DFT results

clean NiSi(010) surface (indexed in Pnma with b as the shortest axis), surface Si atom (bonded to 4 Ni and Si, and to B of the adsorbate; 0.2 Å above the adsorbate-free surface's top heavy atom) beside intact adsorbed BCl3, adsorption density 0.89 nm⁻² / r²SCAN+rVV10 (remark: the thin slab distorts; the surface is metastable, as it has a lower form; at best metastable, as a reacted form is lower) / shortest bond length Si-Ni: 2.31 Å / longest bond length Si-Ni: 2.47 Å / bond length Si-Si: 2.51 Å / bond length Si-B (to the adsorbate): 2.08 Å